elementary step RuO(C6H6)* + * → RuO* + C6H6* on Ru(10-11) by optB88-vdW//rev-vdW-DF2 (remark: the same calculation in rev-vdW-DF2 missed its lab check; close to its periodic image, so may depend on the cell's size) -> forward barrier E_a,fwd, referenced to the adsorbed reactant 0.14 eV
elementary step CH3CO* + * → CH3* + CO* on Mo(110) by optB88-vdW//rev-vdW-DF2 (remark: the same calculation in rev-vdW-DF2 missed its lab check) -> forward barrier E_a,fwd, referenced to the adsorbed reactant 1.39 eV